{"compound": "Cd6S3SeTe2", "space_group": "P3m1", "method": "GGA-PBEsol", "lattice parameter along the a axis [Å]": 4.295, "lattice parameter c [Å]": 21.18}
{"compound": "ordered Na0.5Li0.5TaO3", "space_group": "R3", "system": "niobium atom occupying a tantalum lattice site (site 1 of 2), site fraction 1/8", "method": "GGA-PBE", "lattice parameter along the a axis [Å]": 5.396, "lattice parameter c [Å]": 13.90, "average distance from the impurity site to the 6 nearest atoms [Å]": 2.009, "change in average atomic volume [%]": 0.001}